Calculated properties

SCAN gives Ti2Mo2CN [Imm2] a near-Fermi-level density of states (DOS, window half-width ≈ 0.2 eV) of 0.746 states/eV per atom. PBEsol predicts that ReCo3 [P63/mmc] (on the lattice of ReIr3) (remark: doubtful) has a near-Fermi-level density of states (DOS, window half-width ≈ 0.2 eV) of 1.223 states/eV per atom. r2SCAN gives Y2WCo2 [Immm] a near-Fermi-level density of states (DOS, window half-width ≈ 0.2 eV) of 0.820 states/eV per atom. r2SCAN gives Hf2N5NbTi2 [R-3m] (+2.4% biaxial strain in (0001), no Poisson relaxation) a near-Fermi-level density of states (DOS, window half-width ≈ 0.2 eV) of 0.370 states/eV per atom, a total energy per atom referenced to zero strain of 23.19 meV/atom and an average in-plane normal stress (+ tensile, − compressive) of 13.79 GPa. MS-PBEl gives Hf2S2Se4Ta [P3m1] (-1.6% uniaxial strain parallel to [0001]) a near-Fermi-level density of states (DOS, window half-width ≈ 0.2 eV) of 0.296 states/eV per atom. HSE06 gives Cd4Ge2La2Rh [I4/mmm] a near-Fermi-level density of states (DOS, window half-width ≈ 0.2 eV) of 0.363 states/eV per atom. r2SCAN gives C2HfV2 [Immm] a near-Fermi-level density of states (DOS, window half-width ≈ 0.2 eV) of 0.334 states/eV per atom. LDA gives WFeNi6 [P4/mmm] a near-Fermi-level density of states (DOS, window half-width ≈ 0.2 eV) of 1.264 states/eV per atom, a spin polarization around the Fermi energy of -44.14 % and a max. atomic spin moment ms of 2.805 Bohr magnetons.